Calculated properties

## 1.9 µm thick silicon (doping level 2E14/cm³) containing selenium impurities
VASP (PBE, one k-point) results
first level above the valence band edge: 0.368 eV
conduction band edge minus last level energy: 0.452 eV
log₁₀ of the current density under dark conditions: -16.6 A/cm²

## Te–Al pair in 3 µm thick Si doped to 1.2 × 10¹⁵ cm⁻³
PBE plus HSE06's difference at one k-point, with HSE06 band edges results
first level above the valence band edge: 0.984 eV
conduction band edge minus last level energy: 0.171 eV